| Compound | Space group | Case | Method | Remark | Result |
|---|---|---|---|---|---|
| bixbyite In2O3 | Ia-3 | interstitial F, net spin 1 μB at charge 0 and 0 μB at charge -1 | r2SCAN + one-dimensional multiphonon theory with HSE06 coupling | one vibration describes it poorly; the host also self-traps holes; from an extrapolated curve; near or past the s-wave limit, so it only shows fast capture; such values missed their lab check badly, and real capture can be far faster | σ_p (direct multiphonon, 300 K, q = -1) 7.2e-15 cm² |
| beta-gallium sesquioxide | C2/m, no. 12 | O interstitial complexed with a Hf-for-Ga substitution, charge 0, spin 1/2, on the Ga site with 6 O at a mean 2.00 Å, about C1 symmetry, nucleus: O with 3 Ga at 1.84 to 1.94 Å, 2.2 Å from the atom with the most spin | r2SCAN on HSE06 geometries | this charge is never the stable one | electric quadrupole interaction constant eQV_zz/h of O-17 4.23 MHz; spin density integrated over the atom's Voronoi cell 0.142 electrons |
| a regular Al-O bond near the interface of Al2O3 on Ge(001) | - | 0.9 Å into the amorphous Al2O3 from interface 1, the upper (001) face of Ge against Al2O3, total charge 0, reaction: Al-O + HF → Al-F + H-O | DFT (r2SCAN) | one path at one site in one model; a route with other bond changes is lower; not checked against measurements | TS energy referenced to the separated reactants, neutral site and gas-phase HF 0.53 eV |
| gas-phase dissociation VH(vinyl)3⁺ (rearranged) → VH(vinyl)2⁺ (rearranged) + C2H3 | - | - | ωB97M-V//ωB97X-D3(BJ) | not checked against measurements; unsure, as CCSD(T) disagrees | E_diss at 0 K 3.61 eV |
| ZrSiO4 (zirconium(IV) silicate) | I4_1/amd, no. 141 | Ag-for-Si substitution | r2SCAN with HSE06 band edges | - | ZPL energy for electron capture by the -1 charge state 3.37 eV; relaxation energy for electron capture in charge state -1 0.74 eV; average phonon energy for electron capture in charge state -1 78 meV; lower limit of the Huang-Rhys parameter for electron capture at q = -1 9.5; classical barrier for nonradiative electron capture in the -1 charge state 2.34 eV; FWHM at 300 K of the luminescence from electron capture by a centre of charge -1 0.60 eV |
| B diffusion along the Σ7 (321)[-111] symmetric tilt grain boundary in fcc Ir | - | - | DFT (r2SCAN) | this method missed its lab check | activation energy for diffusion along [-111] (including any defect formation energy) 0.92 eV; activation energy for diffusion along [1-45] (including any defect formation energy) 1.80 eV; activation energy difference relative to bulk diffusion, along the easiest direction -1.48 eV; activation enthalpy of s·δ·D_gb relative to volume diffusion, lowest-energy direction -3.12 eV |
| amorphous HfO2 with 6.7 F per nm² | - | etch step *HfF5 + HF(g) → *HfF5-F + H (on 1 O) (HF splitting its H-F bond), at a site where one Hf atom starts bonded to F at 1.89, F at 2.06, F at 2.09, F at 2.15, F at 2.16, O at 1.96 Å, 1.19 nm² cell | HSE06-D3(BJ)//r2SCAN+rVV10 | not checked against measurements; one patch of a glass that a learned potential made; one site of one small amorphous model; the surface is metastable, as it has a lower form | adsorption energy of the reactant in the initial state, negative when bound -0.42 eV; reaction energy relative to the separated reactants -0.41 eV |
| [Ni(H2O2)(O2)(H2O)4]⁺(aq) | - | octahedral, quartet, ligand bound by 1 O and 1 OH, protonated at O and coordinated O; ligand, in any protonation state: peroxide | ωB97M-V/SMD//B3LYP-D4 with no outer waters | a ligand is largely a radical, so the oxidation state is only formal | Wiberg bond order between nickel and the coordinating oxygen of the ligand 0.24; Wiberg bond order from Ni to the ligand's OH 0.16; smallest Ni–O(water) Wiberg bond index (WBI) 0.15; highest WBI among the Ni–H2O bonds 0.17 |
| a-InZnO (In:Zn = 1:5) | - | O atom (bonded to 4 Zn; 2.57 Å from the defect) at an O vacancy holding one H (charge +1; as H on metal; the missing O was bonded to 2 In and 2 Zn; nearest metals Zn at 2.0 Å, Zn at 2.0 Å, In at 2.2 Å, In at 2.9 Å and Zn at 3.2 Å) | LAK on r2SCAN geometries | such values missed their lab check; a learned potential made the glass | ¹⁷O quadrupolar coupling constant C_Q 1.77 MHz |
| the gas-phase dissociation Ti(NMe2)3(O2CH)⁻ → Ti(NMe2)2(O2CH)⁻ + NMe2 | - | - | ωB97M-V//ωB97X-D3(BJ) | not checked against measurements; a ground state's spin is unsure | E_diss at 0 K 3.51 eV |
| Sb_Ti defect 0.2 Å beneath the Si/Ti-terminated (0001) surface of Ti5Si3 | - | - | RPBE on rescaled rev-vdW-DF2 geometries | the same calculation in rev-vdW-DF2 missed its lab check on pure metals; not fully relaxed | formation energy of substitutional Sb at the Ti site relative to SbH3(g) − 3/2 H2(g) and Ti(s) -0.79 eV; energy change on moving the impurity to this site from an equivalent site 5.1 Å below the surface -2.42 eV |
| beta-trisilicon tetranitride | - | Al-for-Si substitution complexed with an Al-for-Si substitution, energetically preferred configuration in each charge state | hybrid DFT (HSE06) | the pair may not be bound; not checked against measurements | ΔV_rel (q = -2, E_F = E_V) 9.6 Å³; V_rel (q = -2, E_F = CBM) 5.2 Å³; slope of defect formation energy vs. (001) biaxial tensile strain, charge state -2, Fermi level at VBM -192 meV/%; dE_f/dε for uniaxial stress ∥ [100] (ε > 0 in tension, q = -2, E_F = E_VBM, min. over orientations) -71 meV/%; max. dE_f/dε over orientations (uniaxial stress ∥ [100], tensile ε > 0, q = -2, E_F = E_VBM) -41 meV/% |